Relaxed structures from a DFT study of these cases:
- an O vacancy with added NH near the interface of amorphous HfO2 on amorphous InGaZn4O7
- an O vacancy near the interface of amorphous HfO2 on amorphous InGaZn4O7

They can include metastable forms and reference structures, such as a clean host or a free molecule. Learned potentials proposed many of the starting structures, and made any amorphous part.

A periodic cell (Ga11Hf40In11O157Zn44), relaxed in r2SCAN:
263
Lattice="11 0 0 0 11 0 0 0 26.5684" pbc="T T T"
O 4.308 8.647 0.255
O 10.836 7.117 0.567
O 2.856 6.511 0.747
O 9.684 9.504 0.813
In 1.461 2.453 0.884
O 6.718 8.969 0.933
Zn 0.184 10.737 1.021
Zn 7.302 7.107 1.144
O 6.159 5.529 1.332
Zn 5.888 1.783 1.47
O 1.258 4.429 1.506
O 5.13 10.984 1.548
Zn 2.802 8.361 1.626
In 7.968 10.487 1.595
O 1.787 9.937 1.734
O 10.863 1.528 2.008
Zn 4.414 6.002 1.996
Zn 3.307 0.031 2.233
Zn 10.135 7.954 2.204
O 7.806 1.421 2.305
O 2.633 1.84 2.504
O 5.409 3.237 2.6
Zn 5.526 9.12 2.565
O 8.92 4.098 2.658
Zn 6.94 4.352 2.714
Ga 9.314 2.333 2.776
O 8.411 7.233 2.781
O 4.249 7.76 2.933
Zn 1.479 5.128 3.255
O 3.458 5.373 3.619
O 0.132 6.484 3.636
O 7.07 9.93 3.589
Zn 0.994 1.796 3.743
In 3.763 3.185 3.78
O 10.27 9.141 3.908
O 4.034 10.532 4.048
In 9.072 5.687 4.115
Zn 5.832 0.231 4.392
O 9.995 1.839 4.505
O 1.743 3.48 4.463
Zn 8.234 8.701 4.537
O 7.143 4.824 4.633
O 2.214 8.316 4.593
Ga 3.626 6.974 4.665
Zn 10.183 10.902 4.75
Ga 0.424 7.924 4.759
O 5.076 2.026 5.037
O 1.293 0.25 5.12
Ga 2.772 9.988 5.203
Zn 6.448 3.3 5.524
O 8.328 7.155 5.674
O 5.099 7.307 5.719
O 10.102 4.917 5.843
Zn 1.091 4.644 5.942
Zn 9.605 3.031 6.126
Zn 6.588 6.077 6.111
O 8.939 10.303 6.116
O 2.441 6.053 6.233
O 6.069 10.797 6.372
O 0.132 7.88 6.569
Ga 1.214 1.31 6.676
O 7.836 2.346 6.723
Zn 5.442 8.936 6.694
Zn 4.724 1.248 6.767
O 0.507 2.966 6.946
O 5.411 4.438 6.875
O 3.368 9.425 6.897
Ga 7.748 0.443 6.955
In 9.537 6.511 7.325
O 2.897 1.05 7.381
Zn 3.783 5.261 7.444
Zn 10.293 9.52 7.414
Zn 2.034 7.638 7.539
O 0.06 0.324 7.724
O 7.725 5.428 7.926
O 6.441 8.287 8.282
O 5.291 1.943 8.485
In 6.577 3.614 8.508
Ga 2.737 10.416 8.484
O 10.747 5.508 8.744
O 7.742 0.219 8.767
Zn 0.705 3.826 8.758
O 2.685 4.07 8.844
O 3.517 6.862 8.784
O 9.466 8.337 8.782
O 1.435 9.112 8.753
Zn 3.404 2.303 9.247
Zn 4.71 8.294 9.325
Ga 0.297 0.877 9.48
In 6.858 6.43 9.525
O 4.248 10.162 9.625
Zn 5.787 0.506 9.68
O 2.112 0.749 9.825
In 7.806 9.322 9.805
O 10.774 2.553 9.892
O 5.458 4.917 9.917
In 0.034 8.918 10.347
In 3.411 5.423 10.363
O 10.119 10.858 10.422
Zn 8.425 1.254 10.478
O 7.473 3.001 10.461
Ga 10.366 5.885 10.487
O 6.173 7.99 10.76
O 8.494 6.064 10.876
O 4.263 1.901 11.003
O 0.635 7.073 11.046
O 6.976 10.918 11.132
O 9.007 8.834 11.562
In 3.378 10.922 11.577
Zn 5.881 2.818 11.666
Zn 8.494 4.217 11.665
O 10.499 4.505 11.741
O 1.571 9.788 11.811
Zn 10.917 2.583 11.853
O 2.436 4.42 12.006
O 3.75 6.908 11.976
Zn 2.082 8.002 12.341
O 9.245 1.52 12.415
Ga 5.259 7.917 12.363
Zn 9.473 10.543 12.375
Zn 3.063 2.604 12.545
Zn 8.312 7.314 12.525
O 4.747 9.637 12.695
Zn 6.425 10.712 12.984
O 1.202 1.816 13.063
O 5.208 3.985 13.056
Zn 0.706 5.318 13.053
Zn 3.725 5.246 13.255
O 3.881 0.976 13.459
O 6.566 1.676 13.454
O 6.511 7.141 13.452
O 8.233 4.029 13.588
O 9.541 6.63 13.837
O 1.346 6.972 13.769
Zn 1.083 10.805 13.781
Ga 8.313 2.192 13.914
Zn 6.472 4.99 14.065
O 10.219 9.944 14.088
Zn 10.76 8.05 14.332
O 2.22 9.382 14.417
O 7.238 9.811 14.511
O 0.022 4.14 14.63
Zn 3.991 10.162 14.66
O 3.193 3.154 14.798
Hf 5.098 2.125 14.888
Hf 1.32 2.637 15.031
O 3.32 5.846 14.962
Hf 9.366 5.227 15.277
O 4.543 8.31 15.345
O 9.152 1.385 15.356
O 7.38 5.933 15.494
Hf 2.491 7.658 15.519
Hf 6.624 7.894 15.54
O 1.153 0.772 15.643
Hf 8.875 10.305 15.655
O 5.352 4.039 15.827
O 4.43 0.528 16.027
O 0.549 7.668 16.149
O 6.627 1.684 16.224
O 8.265 3.804 16.213
O 8.581 8.313 16.185
Hf 3.487 4.728 16.583
O 1.763 3.571 16.864
O 10.37 9.905 16.945
O 5.726 6.722 17.05
O 9.62 5.944 17.137
O 2.74 9.162 17.127
O 6.148 9.266 17.096
Hf 8.688 2.212 17.327
Hf 6.678 4.892 17.284
Hf 1.376 10.613 17.312
Hf 5.854 0.251 17.446
O 3.094 6.597 17.352
Hf 10.182 7.858 17.569
O 8.058 0.193 17.72
Hf 4.505 8.199 17.83
O 10.549 1.132 18.062
O 4.767 4.424 18.238
O 2.181 1.09 18.334
O 10.092 3.566 18.297
Hf 0.934 2.65 18.544
O 7.342 3.202 18.483
O 7.576 6.048 18.847
O 4.566 10.08 18.813
O 8.835 8.728 18.997
O 0.54 9.556 18.975
O 5.491 1.489 19.092
O -0.001 6.655 19.17
Hf 9.624 10.652 19.195
Hf 9.362 5.204 19.294
O 2.104 4.231 19.413
O 5.377 7.577 19.715
Hf 4.101 3.851 19.996
O 8.838 1.3 20.23
Hf 7.473 7.774 20.181
Hf 7.047 2.225 20.35
Hf 4.322 0.221 20.368
Hf 1.428 5.865 20.393
O 0.483 2.328 20.515
O 2.475 7.703 20.603
O 8.409 3.89 20.67
O 3.488 2.151 20.846
O 10.678 4.846 20.948
Hf 1.215 9.29 20.876
O 2.333 10.916 20.85
O 8.761 6.592 21.048
O 5.78 3.674 21.086
O 10.495 10.39 21.112
O 3.531 5.412 21.172
O 7.948 9.561 21.317
O 6.043 0.65 21.412
Hf 9.821 2.83 21.61
Hf 4.489 7.445 21.556
O 4.551 9.558 21.686
Hf 1.793 1.614 21.874
O 10.9 7.939 22.085
O 6.428 7.926 22.165
O 1.337 5.902 22.467
O 7.753 2.435 22.618
Hf 9.894 6.017 22.635
Hf 6.327 10.064 22.649
Hf 9.53 9.621 22.711
O 5.449 5.813 22.763
O 10.935 1.48 22.886
O 1.733 9.519 22.947
O 1.926 3.387 22.97
Hf 6.484 4.062 22.992
Hf 3.175 4.939 23.229
O 10.174 4.005 23.297
O 3.45 7.254 23.388
O 8.021 5.432 23.483
Hf 1.381 7.63 23.586
O 8.74 7.955 23.641
O 8.125 10.758 23.602
O 2.472 0.969 23.692
O 4.599 3.469 23.699
Hf 6.837 7.063 24.088
O 5.628 0.612 24.253
Hf 0.416 2.582 24.547
O 5.872 8.889 24.515
O 10.681 9.531 24.532
O 10.812 6.649 24.587
Hf 7.675 1.419 24.667
Hf 1.768 10.435 24.831
Hf 3.996 1.885 24.911
O 7.109 3.502 25.001
Zn 9.009 4.086 25.011
O 2.372 5.694 24.95
O 9.472 2.038 25.1
O 5.417 6.097 25.331
O 2.054 8.46 25.355
O 2.282 2.895 25.607
Hf 3.78 7.237 25.583
Hf 9.73 8.079 25.654
O 3.549 -0.001 25.773
O 10.826 4.121 25.845
O 8.024 7.067 25.881
O 0.75 0.82 25.956
Hf 5.459 10.186 26.123
O 7.211 0.368 26.333
Zn 5.834 4.376 26.31
O 5.022 2.594 26.447
Hf 0.995 5.63 26.496
